{"compound": "GaSnSiN3", "space_group": "Cc, monoclinic", "method": "DFT-LDA", "volume [Å³ per atom]": 12.6}
{"compound": "Ir2MnGa", "space_group": "P4/mmm, tetragonal", "method": "r2SCAN meta-GGA", "formation energy [eV per atom]": -0.50}
{"compound": "SnHfS4", "space_group": "C2/m, monoclinic", "method": "r2SCAN+D3(BJ)", "formation energy [eV per atom]": -1.18}
{"compound": "Mg2In2O5", "space_group": "P-3m1, trigonal", "method": "r2SCAN+rVV10", "electron effective mass [electron masses]": 0.28}
{"compound": "FeCu3Se2S2", "space_group": "Cmm2, orthorhombic", "method": "optB88-vdW", "density of states within about 0.2 eV of the Fermi level [states/eV per atom]": 0.397, "spin polarisation near the Fermi level [%]": 93.57, "largest spin moment on one atom [μB]": 2.782}
{"compound": "AlLu4Mg3", "space_group": "P4/mmm, tetragonal", "system": "in the Mg3Sc4Al lattice", "method": "r2SCAN meta-GGA", "mean distance to the nearest neighbour [Å]": 3.053, "mean distance from the Lu site to its 14 nearest neighbours [Å]": 3.269}
{"compound": "Ag2Cr", "space_group": "I4/mmm, tetragonal", "method": "DFT (PBEsol)", "formation energy [eV per atom]": 0.44}
{"compound": "Ag4CuAl3", "space_group": "P2/m", "method": "r2SCAN meta-GGA", "lattice constant a [Å]": 4.859, "lattice constant b [Å]": 2.874, "lattice constant c [Å]": 9.020, "density [g/cm³]": 7.593, "mean distance to the nearest neighbour [Å]": 2.743, "β of the conventional cell [°]": 90.77}
{"compound": "C26H26Br2N2S3", "space_group": "P-1, triclinic", "method": "rVV10", "electron effective mass [electron masses]": 1.82}
{"compound": "C4Cl3CoO4Si", "space_group": "R3, rhombohedral", "system": "uniaxial strain ∥ [11-20]: +1.5%", "method": "DD-PBE0", "theoretical band gap [eV]": 7.45}
{"compound": "GaAl6ScAs8", "space_group": "P3m1, trigonal", "method": "WC", "remark": "doubtful: it includes the strain energy of another functional's geometry", "formation energy [eV per atom]": -0.49}
{"compound": "Ni3IrV4", "space_group": "R-3m, rhombohedral", "method": "DFT (PBEsol)", "magnetic moment [μB per atom]": 0.15}